First-principles data

We ran PBEsol on interstitial boron in an a-HfO₂ stack contacted on both sides by TiN(001) electrodes, with an O excess of 5.2 nm⁻² (2.4 Å from the terminating plane of the electrode at interface 1, density per area 8.6×10¹³ cm⁻²) (remark: one site in one model; includes a wider rearrangement of the stack; another form of the defect shifts it differently; only its sign was checked against measurements) and found that its electron barrier shift (positive for an increase in effective work function) is -0.03 eV.